Within M05-2X, rhombohedral AsCsNa2 (space group R-3m, rhombohedral) is found to have a calculated E_gap of 2.40 eV.
Within DFT-PBEsol, orthorhombic CuLa2O4 (biaxially strained by +2% in the (001) plane, cell otherwise fixed) is found to have a calculated E_gap of 0.00 eV.